Crystal & Space group & System & experiment & Theory & Remark & Result \\
\hline
BaCaCdSb2 & Cmc21 & (100) slab, t_film = 7.1 Å & - & DFT-PBEsol & - & E_vac − E_CBM 3.44 eV \\
LaPt3Cu2 & P6/mmm & neutral La-on-Cu antisite defect, 36 atoms per supercell, pure elements as reference & - & DFT-r2SCAN & doubtful & energy of formation 0.80 eV \\
BaRh2Zn & R3m & - & - & PET-OMat-S (machine-learned potential) & - & formation energy from the elements -0.27 eV atom⁻¹ \\
Ti2Ni2AlBi & I-42d & - & - & DFT-r2SCAN & - & average electron effective mass 0.79 m0 \\
Zr4ZnGaC2 & P-6m2 & - & - & DFT-HSE06 & - & calculated E_gap 0.00 eV \\
Zr4IrGa & I422 & - & - & rev-vdW-DF2 & - & electronic density of states near the Fermi level (within about 0.4 eV) 1.081 states/eV per atom \\
ZnSnO3 & Pnc2 & (010) slab, t_film = 15.6 Å & - & DFT-PBEsol & - & E_vac − E_CBM 5.13 eV \\
rutile GeO2 & - & (100) slab, t_film = 8.9 Å & bulk GeO2 (rutile, P42/mnm): band gap 4.68 eV & HSE06@PBE & - & calculated E_gap 4.04 eV \\
Sc2RuZn4 & P4/nmm & - & - & DFT-HSE06 & - & calculated E_gap 0.00 eV \\
Ni5AlAs & P4/mmm & neutral Al-site vacancy, 28 atoms per supercell, pure elements as reference & - & PET-OMat-S (machine-learned potential) & - & energy of formation 3.91 eV \\
RuNi3Si8 & Fmmm & In dopant on a Si site, substitution level 1/16 & - & DFT-r2SCAN & - & unit cell dimension a 7.732 Å; cell parameter along the b axis 7.745 Å; lattice constant c 11.06 Å; average distance from the impurity site to the 10 nearest atoms 2.674 Å; lattice volume change on a per-atom basis 3.054 % \\
VIr2 & I41/amd & (101) surface, 11.2 Å film & - & DFT-PBEsol & - & electronic density of states near the Fermi level (within about 0.2 eV) 0.955 states/eV per atom; spin polarization near E_F 3.21 %; maximum local spin moment 0.181 Bohr magnetons \\